First-principles data

Compound & Symmetry & System & Method & Remark & Result \\
\hline
added Sn atom in a-Si:H (H content 10 at.%) & - & charge state 0, averaged over cells & HSE06 on r2SCAN geometries & not checked against measurements; a learned potential made the glass; a saddle is unconfirmed; a lower path may be missing; the glass settles at the lowest site, which raises the barrier & effective migration barrier over 10 Å, measured from the lowest site 2.81 eV \\
complexation equilibrium [Cu(H$_2$O)$_6$]²⁺ + C$_5$HF$_6$O$_2$⁻ ⇌ [Cu(C$_5$HF$_6$O$_2$)(H$_2$O)$_4$]⁺ + 2 H$_2$O in water & - & ligand, in any protonation state: hexafluoroacetylacetonate & PBE0-D3(BJ)/SMD//B3LYP-D4 with 12 explicit outer waters & the same calculation in ωB97M-V/SMD missed its lab check; the method's mean absolute error on like measurements is 3.3 log units & log10 of the association constant at 25 °C 7.7 \\
monoclinic Ga$_2$O$_3$ & - & Au$_\text{Ga}$, charge -1, spin 1/2, on the Ga site with 6 O at a mean 2.00 Å, about C1 symmetry, nucleus: Ga with 4 O at 1.80 to 1.86 Å, 3.38 Å from the atom with the most spin & DFT-HSE06 & - & ⁶⁹Ga quadrupolar coupling constant C$_Q$ 21.2 MHz; EFG asymmetry (V$_{xx}$ − V$_{yy}$)/V$_{zz}$ 0.24; atomic spin population (Voronoi partitioning) 0.004 electrons; s-orbital spin population in the atom's PAW sphere 0.001 electrons; l = 1 component of the spin population in the atom's PAW sphere 0.002 electrons; d-orbital spin population in the atom's PAW sphere 0.001 electrons \\
single Au atom adsorbed at the B step edge (triangular microfacet) of Zr(0001) & - & - & transition-state theory on RPBE with PBEsol's prefactor & the same calculation in r2SCAN+rVV10 missed its lab check on barriers; the program warned about an electronic state; the slab's magnetism may be an artefact; only a scale, as the barrier is under 3 kT & on-terrace surface-diffusion hopping rate per path at 250 °C 7.6e+10 s⁻¹; on-terrace surface-diffusion hopping rate per path at 400 °C 1.4e+11 s⁻¹ \\
amorphous In-Ga oxide (In:Ga = 3:1) & - & In atom (neighbours O at 2.07, 2.09, 2.15, 2.20 and 2.21 Å; nearest metal In at 3.28 Å), defect-free, quenched sample 5 & HSE06 ΔSCF on r2SCAN geometries & not checked against measurements; a learned potential made the glass & XPS chemical shift ΔE$_b$ of the In 3d level relative to its mean in the defect-free film 0.30 eV \\
wurtzite BeO & P6$_3$mc & Ni$_\text{i}$ migration, path: the lowest for long-range travel within one plane, charge 0 & DFT-PBEsol & a rival form or path lies close; not checked against measurements & activation volume for migration (positive when the barrier increases with pressure) 0.1 Å³; strain derivative of the migration barrier for biaxial strain in the (001) plane (tensile positive) -19 meV/%; (∂E$_m$/∂ε)_min over orientations, uniaxial stress along [100], tension positive -54 meV/%; largest (most positive) strain coefficient of the migration energy among orientations, under uniaxial tension along [100] 74 meV/% \\
4H-SiC & - & B$_\text{Si}$-C$_\text{Si}$ complex, 4H polytype, charge 0, spin 1/2, on the quasi-cubic site of Si and the quasi-cubic site of Si, about C1 symmetry, nucleus: C with 4 Si at 1.88 to 1.90 Å, 2.94 Å from the atom with the most spin & PBEsol on HSE06 geometries & - & A$_{iso}$(¹³C) 11.0 MHz; dipolar part of the ¹³C hyperfine interaction, (A∥ − A$_{iso}$)/2 5.57 MHz; atomic spin population (Voronoi partitioning) 0.051 electrons \\
α-cristobalite SiO$_2$(101) slab bearing 4.9 single silanols (≡Si-OH) per square nanometer of surface & - & band of the antisymmetric C-H stretch of CH3 bonded to Si (6 modes per cell) at the reacting site before the step O-SiMe3* + GaMe3 → O-GaMe2* + SiMe4 (earlier: SiMe3(NMe2) binds at O-H and loses NMe2 as HNMe2), cell area 1.6 nm² & rev-vdW-DF2 & such values missed their lab check in r2SCAN+rVV10 & harmonic band position averaged over modes with intensities as weights 3010 cm⁻¹ \\
monoclinic ZrO2 & P21/c & Ge on Zr's site next to Sr on Zr's site, charge -1, spin 1/2, about C1 symmetry, nucleus: O with 1 O at 2.12 Å and 3 Zr at 2.13 to 2.16 Å, with the most spin & DFT-HSE06 & this charge is never the stable one & ¹⁷O A-tensor eigenvalue of smallest magnitude 9.61 MHz; principal component of A(¹⁷O) with the second-largest magnitude 9.92 MHz; ¹⁷O principal hyperfine coupling constant (largest in magnitude) -236 MHz; core spin-polarisation contribution to A$_{iso}$(¹⁷O) 70.5 MHz \\
monolayer of WSe2 & - & one impact of a neutral 25 eV Ar atom, incident along the normal, on a line that passes 1.12 Å from Se at the top and 1.16 Å from W 1.7 Å below the top, slab at 0 K, at the moment of the greatest force on the projectile & DFT-r2SCAN & not checked against measurements; one trajectory, not a mean & potential energy referenced to the undisturbed surface and a distant projectile 12.19 eV \\
reaction Ta(CH3C(CH2)(CH3)N)(N(CH3)2)3* → Ta(N(CH3)2)3* + CH3C(CH2)(CH3)N* on N-terminated ε-TaN(10-11) & - & - & rev-vdW-DF2 & this method missed its lab check & energy barrier for the surface reaction from the adsorbed initial state 1.50 eV \\
amorphous GeS$_2$ network & - & reaction Ge-S + HBr → Ge-Br + H-S of one molecule with one Ge-S bond, site selected as typical, Ge–S distance 2.22 Å, first shell of 4 S for the attacked Ge and 2 Ge for the leaving S, Ge–S–Ge = 106° & PBE0-D3(BJ) on r2SCAN+rVV10 geometries & barely checked against measurements; a learned potential made the glass; probably about 0.2 eV too low, to judge by coupled cluster on molecules; the highest of 2 saddles & transition-state energy relative to the gas-phase molecule and pristine glass 0.69 eV; energy barrier relative to the most stable pre-reaction complex at the bond 1.11 eV \\
GaP & - & Pt$_\text{Ga}$, energetically preferred configuration in each charge state & DFT-r2SCAN & the spin is unsure; not checked against measurements & isotropic elastic dipole in charge state 0 (positive for lattice expansion) -0.7 eV \\
non-crystalline In-Zn oxide of metal composition In:Zn = 2:1 & - & In atom (bonded to 5 O; to 6 O without the defect; 2.57 Å from the defect) at interstitial H (charge +1; as a hydroxyl; nearest metals Zn at 2.5 Å, In at 2.6 Å, In at 2.7 Å, In at 3.1 Å and Zn at 3.1 Å) & DFT-r2SCAN & not checked against measurements; a learned potential made the glass; includes a lasting rearrangement of the glass; without the cell's charged background, about 0.2 eV higher per unit of positive charge; with the core hole its sign may differ & initial-state ΔBE(In 1s) vs. the In mean in the defect-free film -0.02 eV; In 1s binding energy shift in the initial-state approximation, relative to the same atom without the defect -0.12 eV \\
amorphous In-Ga oxide (In:Ga = 1:2) & - & O atom (bonded to 1 In and 3 Ga; 3.86 Å from the defect) at interstitial H (charge +1; as a hydroxyl; nearest metals Ga at 2.2 Å, Ga at 2.4 Å, Ga at 2.7 Å, Ga at 2.7 Å and Ga at 2.8 Å) & LAK on r2SCAN geometries & such values missed their lab check; a learned potential made the glass; includes a lasting rearrangement of the glass & nuclear quadrupole coupling constant C_Q of ¹⁷O -2.27 MHz \\
gaseous W(CO)4(PF3) & - & name: tetracarbonyl(trifluorophosphine)tungsten & binary-encounter-Bethe (BEB) theory on G0W0 levels//ωB97X-D3(BJ) & not checked against measurements & maximum total electron ionization cross section σ$_{max}$ 23.9 Å²; position of the maximum in the electron ionisation cross-section 90 eV \\
A-La$_2$O$_3$ & - & Hf$_\text{La}$-V$_\text{La}$ complex, charge -2, on the O site with 4 La at 2.37 to 2.45 Å, atom: Hf with 6 O at 2.05 to 2.26 Å, part of the defect & HSE06 ΔSCF on r2SCAN geometries & such values missed their lab check, which had only other elements; the frozen core may make Hf's shifts 10 to 20% too large & Hf 4f BE shift referenced to the hafnium-on-lanthanum defect with charge +1 -0.47 eV \\
individual Re atom on a free-standing 1H-MoTe$_2$ membrane with a single-atom Mo vacancy & - & relaxed adsorption geometry & r2SCAN+rVV10 & - & electrons lost by Re according to Bader charge analysis -0.01 e; Hirshfeld moment on Re 0.05 μB; total spin magnetic moment 1 μB; r$_{min}$(Re–Mo) 2.27 Å; r$_{min}$(Re–Te) 2.63 Å \\
Ta→Al substitution (Ta in place of Al) at the Σ3 (111)[1-10] symmetric tilt GB in CsCl-structure RuAl & - & solute coverage of one atom per 0.62 nm² & RPBE & not checked against measurements & energy of the solute at its most stable segregation site minus that on a substitutional site in bulk RuAl 0.55 eV \\
InGaZnO$_4$ & P2/m & N$_\text{O}$-N$_\text{O}$ complex, Ga and Zn ordered in rows, charge +1, spin 1/2, on the O site with 2 Ga and 2 Zn at a mean 1.99 Å and the O site with 2 Ga and 2 Zn at a mean 1.99 Å, about C2h symmetry, nucleus: Zn with 4 O at 1.97 to 2.25 Å and 1 N at 2.29 Å, 2.29 Å from the atom with the most spin, mean of 4 alike & DFT-HSE06 & the isotropic part lacks core polarization & a$_{iso}$(⁶⁷Zn) 18.4 MHz; b(⁶⁷Zn) (hyperfine convention A∥ = a + 2b) 2.37 MHz \\
6-fold site of α-AlF$_3$(01-12) & - & ligand transfer F* + Sn(acac)2 → acac* + SnF(acac), which hands acac to a top Al atom (originally bonded to 6 F), 1.92 nm² surface cell & rev-vdW-DF2//r2SCAN+rVV10 & not checked against measurements & ΔE$_{ads}$ before reaction (negative if bound) -1.27 eV; final-state energy before desorption, relative to the separated reactants -3.30 eV; energy of reaction from isolated reactants to desorbed products, with the surface in its most stable structure found -1.31 eV \\
Hf$_{0.5}$Zr$_{0.5}$O$_2$:(La,P) in the polar Pca2₁ phase, on 3.12% and 3.12% of cation sites respectively & - & zero external stress, single Hf$_{15}$Zr$_{15}$LaPO$_{64}$ SQS cell, concerted ferroelectric switching by O migration across the cation layers via Pbcm & HSE06 on r2SCAN+rVV10 geometries & not checked against measurements & transition-state energy for polarization switching, relative to the initial polar state 182.3 meV per formula unit \\
monoclinic HfO$_2$ & P2$_1$/c & Ta$_\text{Hf}$-H$_\text{i}$ complex, charge -1, spin 1/2, about C1 symmetry, nucleus: Hf with 7 O at 2.06 to 2.23 Å, 3.95 Å from the atom with the most spin & PBEsol on HSE06 geometries & - & atomic spin population (Voronoi partitioning) 0.007 electrons \\
MeOH adsorbed on Ge(111), with one Cl on each top Ge atom & - & intact molecule, surface coverage 0.80 nm^-2 & rev-vdW-DF2//r2SCAN+rVV10 & not checked against measurements & adsorption energy, negative when adsorption is favourable -0.18 eV \\